| formula | symmetry | system | theory | remark | result |
|---|---|---|---|---|---|
| alpha-quartz SiO$_{2}$ | P3$_{2}$21, #154 | Na–Al complex ($\mathrm{Na_{i}}$–$\mathrm{Al_{Si}}$) | r2SCAN | the host may rearrange around Al_Si–Na_i(-2); some electrons of Al_Si–Na_i(-2) may be the host's own | ε(0/2−) − E$_{v}$ 6.63 eV |
| Cr3PdN | P-4m2 | (101) surface, ending in 2 Cr over CrPdN and, on the other side, ending in CrPdN over 2 Cr | r2SCAN | - | averaged surface energy E$_{surf}$ 2.16 J/m2; mean direction-averaged surface stress (tensile positive) 1.8 N/m |
| C49 TiGe$_{2}$ | - | (0 1 0) slab, terminated by Ge over Ti | r2SCAN | - | Δz of surface Ge (positive away from the slab center) -0.06 angstrom |
| β-V$_{2}$O$_{5}$ | - | O-site F ($\mathrm{F_{O}}$), atomic position 2e: 0.68, 0.25, 0.0 | HSE06 | further charges may be stable | ε(+/0) − E$_{v}$ 2.07 eV; E$_{c}$ − ε(+/0) 0.82 eV |
| Na$_{2}$CaP$_{2}$S$_{6}$·8H$_{2}$O | C2/c, #15 | O vacancy ($\mathrm{V_{O}}$), Wyck. 8f, x/a = 0.18, y/b = 0.17, z/c = 0.82 | r2SCAN+rVV10 with HSE06 band edges | further charges may be stable | ε(2+/0) − E$_{v}$ 0.82 eV; E$_{c}$ − ε(2+/0) 3.65 eV |
| SrCo$_{2}$As$_{2}$ | I4/mmm, #139 | neutral Sr vacancy ($\mathrm{V_{Sr}}$), μ_Sr at the Sr-rich limit | r2SCAN | - | energy of formation 2.82 eV |
| NbCoRuRh | Pmmm | - | r2SCAN | - | formation energy per atom -0.26 eV per atom |
| rhombohedral BaTiO$_{3}$ | - | Ti-site Ru ($\mathrm{Ru_{Ti}}$), growth conditions most conducive to defect formation | r2SCAN with HSE06 band edges | - | defect formation energy at the valence band maximum (q = -2) 5.34 eV |